Computed values

HSE06 + spin-orbit coupling predicts that conduction electrons in Ag2Al2Te3Se (C2) has an absolute Seebeck coefficient S(T = 900 K) at doping level N = 1e+18 cm⁻³ of -408 μV K⁻¹, an absolute Seebeck coefficient S(T = 900 K) at doping level N = 1e+19 cm⁻³ of -220 μV K⁻¹ and an absolute Seebeck coefficient S(T = 900 K) at doping level N = 1e+20 cm⁻³ of -94 μV K⁻¹.